First-principles data

1. Y interstitial in a-SiBCN with 8% H, q = +1, mean over supercells: HSE06 on r2SCAN geometries (remark: not checked against measurements; the glass is a bond-switching model; the guest binds to a flaw of the glass in some cells; may be too low, as a lower state was found; a lower path may be missing) diffusion barrier for 10 Å of travel starting at the global-minimum site 4.15 eV
2. amorphous InGaZnO4 of low density (4.75 g/cm³), O atom (bonded to 2 Ga and 1 Zn; 2.56 Å from the defect) at an O vacancy holding two H (charge 0; as two H on metals; the missing O was bonded to 2 In, 1 Ga and 1 Zn; nearest metals In at 2.0 Å, Ga at 2.3 Å, Zn at 2.6 Å, In at 2.6 Å and Zn at 3.5 Å): r2SCAN meta-GGA (remark: not checked against measurements; a learned potential made the glass; includes a lasting rearrangement of the glass; with the core hole its sign may differ) O 1s XPS binding energy shift (initial-state approximation) referenced to the mean of all O sites in the defect-free film 0.26 eV, O 1s binding energy shift without final-state effects, relative to the same atom in the absence of the defect 0.14 eV
3. beta-Si3N4 [P63/m], interstitial Ta, net spin 3 μB at charge +2 and 2 μB at charge +1: HSE06 hybrid DFT (remark: such energies were too low in their lab check) vertical emission energy for radiative electron capture at charge state +2 2.07 eV, vertical absorption energy for exciting an electron from the defect at charge +1 to the conduction band 3.29 eV, vertical emission energy for radiative hole capture at charge state +1 2.47 eV, vertical photoionisation energy for hole release from charge state +2 3.70 eV
4. Mn substituting for Al at the coincidence interface of Al-terminated θ-CuAl2(001) with two sheets of graphene, one solute atom per 1.08 nm², matched at 3:20 surface cells, rotated by 15°, graphene strained by 3.5% and -0.4%: rev-vdW-DF2 (remark: the same calculation in r2SCAN missed its lab check; an idealized interface, with no sites tried inside the graphene) free-surface minus interface segregation energy per solute atom (Rice-Wang, negative = embrittling), with the solute on the CuAl2 fracture surface -0.04 eV
5. clean (0001) surface of titanium, surface Ti atom (bonded to H and 9 Ti, and to 2 O of the adsorbate; 0.1 Å above the adsorbate-free surface's top heavy atom) beside reacted hexafluoroacetylacetone (enol) (split into C5HF4O2 (on Ti), 2 × F (on Ti) and H (on Ti)), surface coverage 0.84 nm⁻²: r2SCAN ΔSCF on r2SCAN+rVV10 geometries (remark: its lab check passed, but had no case like this; other products may be lower) binding energy of the Ti 2p3/2 photoemission line (zero at the Fermi level, calibrated using one measured line) 454.06 eV, Ti 2p3/2 core-level shift with respect to the substrate line 0.33 eV, ΔBE_initial(Ti 2p3/2) vs. substrate peak 0.48 eV, Ti 2p3/2 XPS shift due to final-state effects, measured from the substrate's own peak -0.15 eV
6. Ru atom inserted into amorphous Y2O3, ground-state site in each structural model, averaged over models: r2SCAN meta-GGA (remark: not checked against measurements; a learned potential made the glass) (4+/3+) thermodynamic transition level above the valence band edge 0.84 eV, (3+/2+) thermodynamic transition level above the valence band edge 1.50 eV, (2+/0) thermodynamic transition level above the valence band edge 2.57 eV
7. F segregated to the coincidence interface between Ir(111) and N-terminated wurtzite AlN(000-1), interfacial solute density of one atom per 0.77 nm², 4:3 surface cells in coincidence at 30°, AlN side strained by 1% and 1%: RPBE (remark: the same calculation in r2SCAN missed its lab check; an idealized interface, with no sites tried inside the AlN; a lower, rearranged form isn't counted; a lower, rearranged form on a fracture surface isn't counted; the fracture surfaces are metastable) Rice-Wang strengthening energy per solute atom (positive = strengthening, negative = embrittling), solute remaining on the Ir surface -1.89 eV
8. hafnium(IV) oxide (HfO2), knocked-on hafnium atom, P2₁/c baddeleyite, a < b < c, β = 99°, CN = 7 (O), 192-atom box at 0 K, primary knock-on aimed ~3° off [001], 31° from any bond direction, straight-line track 1.1 Å from the O atom lying 1.8 Å ahead, E_PKA = 39.1 eV, single trajectory: HSE06 on r2SCAN geometries (remark: not checked against measurements) E_stored (relaxed defect configuration) 10.00 eV
9. Ge(111), with one Br on each top Ge atom, etch step (*Ge)2GeBr2 → the surface without it + GeBr2(g) (GeBr2 leaving; once the site has reacted with 1 HBr), 1.25 nm² cell: r2SCAN+rVV10 (remark: includes the strain of a crowded layer; so low a frequency is only rough) lower bound on the imaginary frequency of the transition state 62 cm-1
10. Hf0.5Zr0.5O2:Sr,W (6.25 and 6.25 cat%, respectively) in the monoclinic P21/c phase, cell and ions relaxed to zero stress, single Hf14Zr14Sr2W2O64 SQS cell: HSE06 on r2SCAN+rVV10 geometries (remark: not checked against measurements) offset of the highest occupied level from that of the polar Pca2_1 phase, aligned at the anions 0.01 eV, conduction band minimum relative to that of the polar Pca21 phase (aligned at the anions) -0.11 eV
11. substitutional N on an O site near the amorphous HfO2/amorphous InGaZn4O7 interface, a-InGaZn4O7 side, 0.8 Å from interface 2, local coordination 1 Hf + 1 In + 2 Zn: HSE06 hybrid DFT (remark: one site in one model; this method missed its lab check) isotropic HFCC (14N) of the atom with the largest spin population, charge state +2 40.9 MHz
12. wurtzite GaN [P63mc], P on N's site next to interstitial F, net spin 1 μB at charge 0 and 0 μB at charge -1: HISS (remark: one charge is never the lowest (negative U); such values missed their lab check) emission FWHM at 0 K for electron capture in charge state 0 0.57 eV, emission linewidth at 0 K for hole capture by the -1 charge state 0.41 eV